formula & space group & functional & remark & excess enthalpy over a mechanical mixture of Pmmn CPb3 and Pmmn CSn3 [meV per atom] \\
\hline
CSn2Pb & Pmn21 & rSCAN & doubtful: it includes the strain energy of another functional's geometry & -17.84 \\